AgIn2Te3I [Cm], (010) surface, thickness t = 11.1 Å / MACE-MPA-0 (machine-learned potential) / surface energy per unit area 0.25 J/m2
In2AsSb [I-42d], (110) surface, 6.7 Å film / GGA-PBEsol / surface energy per unit area 0.52 J/m2
AuInTe2 [P21], (100) surface, thickness t = 6.8 Å / optB88-vdW (remark: doubtful: it includes the strain energy of another functional's geometry) / surface energy per unit area 0.18 J/m2
Zr2CoSi2 [C2/m], (010) surface, 3.8 Å film / PET-OMat-S (machine-learned potential) / surface energy per unit area 2.20 J/m2